First-principles data

At the SevenNet-l3i5+D3(BJ) (machine-learned potential) level, neutral antisite Sc on the Y sublattice (ScY) (site 2 of 2) in YScInN₃ (space group C2, No. 5) (48-site supercell, all Δμ = 0 relative to the elemental phases) shows a formation energy E_f of -0.3 eV. At the PET-OMat-S (machine-learned potential) level, a neutral vacant Bi site (VBi) in CaBi (space group P4/mmm, No. 123) (Bi-rich limit, 32-atom supercell) shows a formation energy E_f of 1.0 eV. According to HSE, a neutral vacant Pd site (VPd) in LaPdAgSn₂ (space group P4/nmm, No. 129) (30-site supercell, all Δμ = 0 relative to the elemental phases) (remark: doubtful: it includes the strain energy of another functional's geometry) has a formation energy E_f of 1.8 eV. According to OFR2, a neutral Mg interstitial in BaMg6Zn4 (space group P-6m2) (33-atom cell, from the pure elements) (remark: doubtful: it includes the strain energy of another functional's geometry) has a formation energy E_f of 1.4 eV. At the r²SCAN+SOC level, a neutral vacant Au site (VAu) (site 5 of 5) in La₂Au₇Al₃ (space group P2/m, No. 10) (24-site supercell, all Δμ = 0 relative to the elemental phases) (remark: doubtful: it includes the strain energy of another functional's geometry) shows a formation energy E_f of 1.1 eV. According to mBEEF, neutral antisite Nb on the Sn sublattice (NbSn) in K₂NbSnO₆ (space group Fm-3m, No. 225) (40-site supercell, all Δμ = 0 relative to the elemental phases) (remark: doubtful: it includes the strain energy of another functional's geometry) has a formation energy E_f of -6.3 eV. According to r²SCAN+D3(BJ)-ATM, a neutral Zr vacancy (13-fold site) in Zr3S (space group P1) (32-atom cell, S-rich) has a formation energy E_f of 0.6 eV. At the r²SCAN level, a neutral Ag interstitial (Agᵢ) in Ag₇Al (space group P-1, No. 2) (Ag-rich limit, 24-atom supercell) shows a formation energy E_f of 2.2 eV.